DFT results

Heusler Mn2VAl (Fm-3m) / r2SCAN / cohesive energy: 4.04 eV per atom
Bi4Ge3O12 (I-43d) / r2SCAN+rVV10 / cohesive energy: 4.63 eV per atom
C15 CaAl2 / r2SCAN / cohesive energy: 3.46 eV per atom
monoclinic GeP (C2/m) / r2SCAN+rVV10 / cohesive energy: 3.82 eV per atom
Sr2Si5N8 (Pmn2_1) / r2SCAN / cohesive energy: 5.73 eV per atom
hcp Zn (P6_3/mmc) / r2SCAN / cohesive energy: 1.47 eV per atom [experimental value: cohesive energy 1.35 eV per atom (hcp)]
YAu3 (Pmmn), r2SCAN-optimized structure / RPA / cohesive energy: 4.26 eV per atom
Ag4V2O7 (Pbca) / r2SCAN / cohesive energy: 4.60 eV per atom